Calculated properties

formula	case	theory	remark	result
the reaction MoOI4* → MoI4* + O* on Mo/Si-terminated tetragonal MoSi2(110)	-	RPBE//rev-vdW-DF2	-	ETS − EIS, with the adsorbed reactant as initial state 0.75 eV; ETS relative to the gas-phase reactant -3.33 eV
bond scission in CH3O* yielding HCHO* + H* on Si-terminated HfSi(210) (axes chosen so that b < c < a)	-	RPBE//rev-vdW-DF2	-	ETS − EIS, with the adsorbed reactant as initial state 1.83 eV
elementary step *RhO(Me-amd) → *RhO + *Me-amd on Rh(111)	Me-amd: N,N'-dimethylacetamidinate	optB88-vdW//rev-vdW-DF2	the same calculation in rev-vdW-DF2 missed its lab check	ETS − EIS, with the adsorbed reactant as initial state 0.60 eV
Ru(PF2)(a) → Ru(a) + PF2(a) on the (0001) face of ruthenium	-	rev-vdW-DF2	this method missed its lab check; the saddle has no imaginary mode on a rigid slab	ETS − EIS, with the adsorbed reactant as initial state 0.43 eV
reaction Si(CH3)3(OC(CF3)(CHC(CF3)(O)))* → hfac* + Si(CH3)3* on Ir(111)	hfac: hexafluoroacetylacetonate	r2SCAN+rVV10//rev-vdW-DF2	the same calculation in rev-vdW-DF2 missed its lab check	ETS − EIS, with the adsorbed reactant as initial state 1.26 eV; ETS relative to the gas-phase reactant -1.55 eV
surface reaction N2H4(ad) → NH2NH(ad) + H(ad) on ethylbenzene-modified Mo(110) (1.1 molecules nm⁻²)	1.75 nm² cell, PhEt: ethylbenzene	r2SCAN+rVV10//rev-vdW-DF2	the same calculation in rev-vdW-DF2 missed its lab check on clean surfaces' barriers	ETS − EIS, with the adsorbed reactant as initial state 0.50 eV; reverse activation barrier from the separately adsorbed products 1.90 eV
reaction Ru(dmbd)(CO)3* → Ru(dmbd)(CO)2* + CO* on Al-terminated RuAl(100)	dmbd: 2,3-dimethylbutadiene	optB88-vdW//rev-vdW-DF2	the same calculation in rev-vdW-DF2 missed its lab check	ETS − EIS, with the adsorbed reactant as initial state 0.74 eV; ETS relative to the gas-phase reactant -0.70 eV
the reaction Hf(HBr)NBr* → HfNBr* + HBr* on Hf/N-terminated HfN(100)	-	optB88-vdW//rev-vdW-DF2	the same calculation in rev-vdW-DF2 missed its lab check; the program warned about an electronic state; freeing the products takes more than this barrier; a reactant or product has no intact minimum; further bonds break past the saddle	ETS − EIS, with the adsorbed reactant as initial state 0.21 eV